Task: estimate the RPBE//r²SCAN+rVV10 result for the reaction Sr* + 2 F* + 2 HCOOH(g) → Sr vacancy + Sr(HCOO)2(g) + 2 HF(g) at a top Sr atom (originally bonded to 7 F) on (111) facet of SrF2 (1.29 nm² cell) (remark: r2SCAN+rVV10 missed its lab check on which materials etch).
Answer: net reaction energy per atom removed 4.53 eV

Task: estimate the r²SCAN+rVV10 result for the etch reaction LaCl3(s) + PF3(g) → LaCl3(PF3)(g) of LaCl3 bulk phase [P63/m].
Answer: net reaction energy per atom removed 2.98 eV

Task: estimate the HSE06-D3(BJ)//r²SCAN+rVV10 result for the reaction Zr* + 4 F* + 3 NH3(g) → Zr vacancy + ZrF(NH2)3(g) + 3 HF(g) at a top Zr atom (originally bonded to 6 F; already out on the surface, 6.4 Å from its lattice site) on F-terminated m-ZrO2(-111) (18.0 F nm⁻²) (in a rebuilt form of the surface, 1.33 nm² cell) (remark: r2SCAN+rVV10 missed its lab check on which materials etch; the surface has many rebuilt forms, and lower ones may exist; the surface is metastable, as it has a lower form).
Answer: net reaction energy per atom removed 6.09 eV

Task: estimate the rev-vdW-DF2//r²SCAN+rVV10 result for the reaction Sn* + 4 F* + 2 Si(CH3)3(OCH3)(g) → Sn vacancy + SnF2(OCH3)2(g) + 2 SiF(CH3)3(g) at a top Sn atom (originally bonded to 6 F) on SnF4(001) (1.65 nm² cell) (remark: r2SCAN+rVV10 missed its lab check on which materials etch).
Answer: net reaction energy per atom removed 2.68 eV

Task: estimate the RPBE//r²SCAN+rVV10 result for the etch reaction ZnF2(s) + 2 NMe3(g) → ZnF2(NMe3)2(g) of ZnF2 bulk phase [P42/mnm] (remark: only r2SCAN+rVV10 has a lab check's verdict).
Answer: net reaction energy per atom removed 0.23 eV

Q: What does RPBE//r²SCAN+rVV10 give for the reaction Al* + 3 F* + H2O(g) → Al vacancy + AlF2(OH)(g) + HF(g) at a top Al atom (originally bonded to 5 F) on α-AlF3(01-12), five-coordinated site (1.92 nm² cell) (remark: r2SCAN+rVV10 missed its lab check on which materials etch)?
A: The net reaction energy per atom removed is 3.69 eV.

Q: What does rev-vdW-DF2//r²SCAN+rVV10 give for the reaction Sn* + 4 F* + Zn(C2H5)2(g) → Sn vacancy + SnF3(C2H5)(g) + ZnF(C2H5)(g) at a top Sn atom (originally bonded to 5 O and 1 F) on rutile-structured SnO2(110) after surface fluorination to 9.3 F/nm² (1.29 nm² cell) (remark: r2SCAN+rVV10 missed its lab check on which materials etch; sensitive to the slab's thickness)?
A: The net reaction energy per atom removed is 3.61 eV.

Task: estimate the HSE06-D3(BJ)//r²SCAN+rVV10 result for the reaction Hf* + 4 F* + 4 NH3(g) → Hf vacancy + Hf(NH2)4(g) + 4 HF(g) at a top Hf atom (originally bonded to 6 F) on (100) facet of HfF4 (1.52 nm² cell) (remark: r2SCAN+rVV10 missed its lab check on which materials etch).
Answer: net reaction energy per atom removed 7.96 eV

Task: estimate the r²SCAN+rVV10 result for the reaction Ga* + 3 F* + 3 HNMe2(g) → Ga(NMe2)3(g) + 3 HF(g) at the added Ga atom (originally bonded to 6 F) on GaF3(01-12) + 1 GaF3 unit (2.01 nm² cell) (remark: this method missed its lab check on which materials etch).
Answer: net reaction energy per atom removed 4.51 eV

Task: estimate the ωB97M-V//r²SCAN+rVV10 result for the reaction Sc* + 3 F* + CO(g) → Sc vacancy + ScF3(CO)(g) at a top Sc atom (originally bonded to 6 F) on sixfold-coordinated site on ScF3(100) (1.62 nm² cell) (remark: not checked against measurements; includes a rearrangement of the surface; the vacancy's form may be peculiar to r2SCAN+rVV10).
Answer: net reaction energy per atom removed 4.03 eV